[DFT (PBEsol)] PdSnTe2 (P21/m, #11): atomic volume = 27.0 Å³/atom
[DFT (PBE)] HfTiTa2N4 (Pmm2, #25), (2+2) SL: mean interatomic distance between titanium and its 6 nearest neighbouring atoms = 2.207 angstrom
[RPBE+D3] bismuth(III) telluride, sheet, bilayer, 0° twist, Te over deeper-lying Te: valence band maximum below the vacuum level = 4.22 eV
[DFT (PBE)] ordered InP0.5As0.5 (P-4m2, #115): atomic volume = 28.0 Å³/atom
[PBEsol+D3(BJ)] CuAu-ordered GaP0.5As0.5: harmonic average of the effective mass of holes over crystal directions = 0.151 m0, G_VRH = 47.14 GPa, E_VRH = 117.6 GPa, elastic constant C11 = 150.0 GPa, elastic constant C12 = 28.39 GPa, elastic constant C13 = 55.43 GPa
[DFT (PBEsol)] AlB2-type tantalum diboride (P6/mmm, #191): N(E) within ~0.4 eV of EF = 0.323 states/eV per atom
[DFT (PBEsol)] Cs2CdPbBr3Cl3 (R-3m, #166), (2+2) SL: mass per unit volume = 4.554 g/cc, average nearest-neighbour interatomic distance = 2.923 angstrom, lattice constant a = 7.837 angstrom, c-axis lattice parameter = 38.32 angstrom, mean interatomic distance between bromine and its 2 nearest neighbouring atoms = 2.828 angstrom, mean interatomic distance between chlorine and its 2 nearest neighbouring atoms = 2.713 angstrom
[DFT-LDA] Mn2S2TeSe (Pm), 1 + 1 superlattice: magnetic moment = 0.85 μB per atom